Calculated properties

Formula & Case & Theory & Remark & 0/-1 CTL relative to the Si0.75Ge0.25 VBM [eV] & Thermodynamic transition level (0/-1), energy below the conduction band edge of Si0.75Ge0.25 [eV] & Thermodynamic transition level ε(0/-1) relative to the valence band maximum of amorphous SiO2 [eV] & E_CBM(a-SiO2) − ε(0/-1) [eV] \\
\hline
Si vacancy near the SiO2/Si0.75Ge0.25(110) interface (Si0.75Ge0.25 strained to Si) & depth in Si0.75Ge0.25 = 6.5 Å relative to interface 2, first-shell neighbours 2×Ge, 2×Si & hybrid DFT (HSE06) & one site in one model; this method missed its lab check & 0.60 & 0.30 & 4.45 & 3.02 \\